Computed values

compound & symmetry & theory & result \\
\hline
CrPd$_5$Sb & #123 & DFT (r2SCAN) & states at the Fermi level per eV per atom of its element (Cr 3d) 1.34; states at the Fermi level per eV per atom of its element (Pd 4d) 0.29; states at the Fermi level per eV per atom of its element (Sb 5s) 0.086; states at the Fermi level per eV per atom of its element (Sb 5p) 0.33 \\
Y4CuAg2Zn & R-3m & DFT (r2SCAN) & states at the Fermi level per eV per atom of its element (Y 4d) 0.78; states at the Fermi level per eV per atom of its element (Cu 3d) 0.074; states at the Fermi level per eV per atom of its element (Ag 4d) 0.060; states at the Fermi level per eV per atom of its element (Zn 3d) 0.010 \\
As$_2$F$_{12}$Sr & #122 & DFT (r2SCAN) & formation energy -2.73 eV/atom \\
Ag$_2$Cl$_5$Mg & #12 & r2SCAN+rVV10 & reflectance (450 nm) 6 %; reflectance (550 nm) 11 %; reflectance (633 nm) 13 %; reflectance (650 nm) 15 % \\
BaCo2F6 & P-31m & r2SCAN+U & elastic constant (C11) 98.4 GPa; elastic constant (C12) 60.3 GPa; elastic constant (C13) 56.0 GPa; elastic constant (C33) 83.6 GPa; elastic constant (C44) 32.4 GPa; elastic constant (C15) 11.9 GPa \\
Mg3HfZr & P63mc & DFT (r2SCAN) & resistivity times mean free path along worst axis 32.4 ×10⁻¹⁶ Ω m² \\
GeSe$_3$V & #11 & r2SCAN+rVV10 & field gradient Vzz (Ge) 3.69 ×10²¹ V/m²; field gradient's asymmetry (Ge) 0.40; quadrupole coupling size (Ge) 17.5 MHz; highest NQR line (Ge) 2.88 MHz; field gradient Vzz (V) -4.42 ×10²¹ V/m²; field gradient's asymmetry (V) 0.58 \\
Ga$_{16}$La$_4$Rh$_3$ & #123 & DFT (r2SCAN) & states at the Fermi level per eV per atom of its element (La 5d) 0.18; states at the Fermi level per eV per atom of its element (La 4f) 0.059; states at the Fermi level per eV per atom of its element (Rh 4d) 0.17; states at the Fermi level per eV per atom of its element (Ga 4s) 0.027; states at the Fermi level per eV per atom of its element (Ga 4p) 0.13 \\